First-principles data

Crystal  Space group  Theory  Volume [Å³ per atom]
monoclinic Zn2Sn3O8  C2/m  r²SCAN+D3(BJ)  12.2
W2RuAl  I4/mmm  SevenNet-l3i5 (machine-learned potential)  15.2
triclinic ordered LiCaBr1.5Cl1.5  P1  r²SCAN  26.0
orthorhombic CuZr3N  Pmmm  r²SCAN+rVV10  17.0